Simulation summary

amorphous SiO2 film surface with an areal OH density of 4.1/nm², reaction O-H* + Ru(EtCp)2 → O-Ru(EtCp)* + EtCpH (Ru(EtCp)2 = bis(ethylcyclopentadienyl)ruthenium) at a full inhibitor layer of trimethoxy(phenyl)silane (bound by SiPh(OMe)3 + H* → SiC8H11O2* + CH4O; 2.1 per nm²), less one molecule per cell,, A = 1.45 nm², P = 10 Pa / transition-state theory on r2SCAN+rVV10 (remark: not checked against measurements; one patch of a glass that a learned potential made; the product can fall back, so it assumes a further step that takes 1 s; the reference layer relaxed to a lower form; the slab has a lower form; with estimated vibrations) / log10 of the site-normalised net rate (s⁻¹) at 250 °C, parallel reactions not considered: -15.4 / log10 of the site-normalised net rate (s⁻¹) at 350 °C, parallel reactions not considered: -12.2
4H-SiC(0001) with 1 ML of H (one atop each surface Si), reaction Si-H* + MoCl5 → Si-Cl* + MoHCl4, slab cell with a surface area of 0.98 nm² / r2SCAN+rVV10 (remark: on the hexagonally stacked one of this polytype's two terraces) / Si–Cl separation at the saddle point for the bond that forms: 2.75 angstrom / Mo–H separation at the saddle point for the bond that forms: 1.90 angstrom / Si–H separation at the saddle point for the bond that breaks: 1.89 angstrom / Mo–Cl separation at the saddle point for the bond that breaks: 2.41 angstrom / lower bound on the magnitude of the imaginary vibrational frequency at the transition state: 214 1/cm / zero-point vibrational energy (ZPVE) correction to the transition-state energy vs separated reactants: -0.06 eV
amorphous Si3N4 with 4.3×10¹⁴ cm⁻² NH2 and 4.3×10¹⁴ cm⁻² NH, reaction [C8H17O3P]H* + MoO2Cl2 → [C8H17O3P]MoO2Cl* + HCl at a full inhibitor layer of octylphosphonic acid (bound by OctPO3H2 + NH2* → PC8H18O3* + NH3; 4.3 per nm²), less one molecule per cell,, A = 1.16 nm², P = 10 Pa / transition-state theory on ωB97M-V//r2SCAN+rVV10 (remark: not checked against measurements; an unconfirmed saddle; its edge-sharing tetrahedra may be unusually reactive; one patch of a glass that a learned potential made; the reference layer relaxed to a lower form; the slab has a lower form; with estimated vibrations) / Arrhenius activation energy for reaction from the adsorbed state (400 °C): 0.41 eV / base-10 logarithm of the unimolecular rate constant from the adsorbed state in s⁻¹ at 400 °C: 8.6 / log10 of the reaction probability at 400 °C: -4.5
amorphous HfO2 with 6.7 OH per nm², trimethylgallium adsorbed on a full inhibitor layer of butanethiol (bound by BuSH + OH* → C4H9S* + H2O; 3.3 per nm²), 1.19 nm² cell / transition-state theory on HSE06-D3(BJ)//r2SCAN+rVV10 (remark: not checked against measurements; one patch of a glass that a learned potential made; with estimated vibrations) / Arrhenius desorption activation energy of the intact molecule at 250 °C: 1.02 eV / log10 of the rate coefficient for molecular desorption in s⁻¹ at 150 °C: 7.8 / log10 of the rate coefficient for molecular desorption in s⁻¹ at 250 °C: 10.1 / log10 of the rate coefficient for molecular desorption in s⁻¹ at 350 °C: 11.7
bare Rh(111), reaction Hf(NMe2)4 → Hf(NMe2)3* + NMe2* (Hf(NMe2)4 = tetrakis(dimethylamido)hafnium), 0.99 nm² cell, gas at 10 Pa / transition-state theory on r2SCAN+rVV10 (remark: this method missed its lab check on sticking probabilities; crowded by its periodic images; r2SCAN+rVV10's magnetism here may be an artefact; with estimated vibrations) / log10 of the pre-exponential factor for the reaction from the adsorbed state in s⁻¹ at 250 °C: 13.0 / base-10 logarithm of the unimolecular rate constant from the adsorbed state in s⁻¹ at 250 °C: 5.5
TiN(100) (clean surface), reaction Mo(cht)(CO)3 → Mo(cht)(CO)2* + CO* (Mo(cht)(CO)3 = tricarbonyl(cycloheptatriene)molybdenum) at a full inhibitor layer of trimethoxy(propyl)silane (bound by Si(nPr)(OMe)3 → SiC5H13O2* + CH3O*; 1.7 per nm²), slab cell with a surface area of 1.78 nm² / rev-vdW-DF2//r2SCAN+rVV10 (remark: not checked against measurements; the top may be a constrained point on the way into the layer) / E_TS relative to the separated reactants: 0.91 eV / reaction barrier from the adsorbed state: 1.53 eV / ΔE‡ shift of the TS level by the inhibitor (inhibited − uninhibited, best site on each): 1.50 eV
hydroxylated monoclinic ZrO2(-111), with 4.5 bridging OH per nm², reaction [C2H3O2]* + HfCl4 → Cl* + [C2H3O2]HfCl3* at a full inhibitor layer of acetic acid (bound by AcOH + OH* → C2H3O2* + H2O; 4.5 per nm²), less one molecule per cell,, 1.33 nm² cell / HSE06-D3(BJ)//r2SCAN+rVV10 (remark: not checked against measurements; a higher saddle may lie on the way; an unconfirmed saddle) / E_TS relative to the separated reactants: -2.30 eV / reaction barrier from the adsorbed state: 0.22 eV
clean (0001) surface of ruthenium, reaction Hf(NMe2)4 → C8H23HfN4* + H* (by C-H scission; Hf(NMe2)4 = tetrakis(dimethylamido)hafnium) at a full inhibitor layer of phenol (bound by phenol → C6H5O* + ½ H2; 2.5 per nm²), less one molecule per cell,, A = 1.57 nm², P = 10 Pa / transition-state theory on rev-vdW-DF2//r2SCAN+rVV10 (remark: not checked against measurements; an unconfirmed saddle; with estimated vibrations) / Arrhenius activation energy for reaction from the adsorbed state (250 °C): 0.39 eV / base-10 logarithm of the unimolecular rate constant from the adsorbed state in s⁻¹ at 250 °C: 4.9 / log10 of the reverse rate constant in s⁻¹ at 250 °C: 6.7 / log10 of the reaction probability at 250 °C: -6.6
Si(100)-(2×1), with one H on each dimer atom, carrying the product of Si-H* + Ru(C6H6)(chd) → Si-Ru(C6H6)(chd·H)*, H2 adsorbed, slab cell with a surface area of 1.18 nm² / rev-vdW-DF2//r2SCAN+rVV10 (remark: not checked against measurements) / molecular ΔE_ads (negative for binding): -0.08 eV
Mo(110), with half a layer of O in threefold hollows (2×1), reaction RuCp2 → Ru(C5H5)* + C5H5* (RuCp2 = bis(cyclopentadienyl)ruthenium), 1.12 nm² cell / rev-vdW-DF2//r2SCAN+rVV10 (remark: r2SCAN+rVV10 missed its lab check on barriers; a higher saddle may lie on the way) / reaction barrier from the adsorbed state: 1.20 eV / E_TS relative to the separated reactants: 0.53 eV
wurtzite CoO(0001) with 5.7 bridging OH per nm² (a model of native cobalt oxide), reaction O-H* + Hf(NMe2)4 → O-Hf(NMe2)3* + HNMe2 (Hf(NMe2)4 = tetrakis(dimethylamido)hafnium) at a full inhibitor layer of bis(dimethylamino)dimethylsilane (bound by SiMe2(NMe2)2 + H* → SiC4H12N* + C2H7N; 2.8 per nm²), less one molecule per cell,, A = 1.40 nm², P = 10 Pa / transition-state theory on rev-vdW-DF2//r2SCAN+rVV10 (remark: not checked against measurements; from a constrained structure, not a true saddle; this method nearly closes the oxide's gap; with estimated vibrations) / log10 of the site-normalised net rate (s⁻¹) at 150 °C, parallel reactions not considered: -5.9 / log10 of the site-normalised net rate (s⁻¹) at 250 °C, parallel reactions not considered: -5.8 / log10 of the site-normalised net rate (s⁻¹) at 350 °C, parallel reactions not considered: -5.7
bare C54 TiSi2(001) surface, methoxo(methyl)bis(methylcyclopentadienyl)hafnium adsorbed, slab cell with a surface area of 1.57 nm² / rev-vdW-DF2//r2SCAN+rVV10 (remark: not checked against measurements; a lower, reacted state exists; the slab has a lower form) / molecular ΔE_ads (negative for binding): -1.71 eV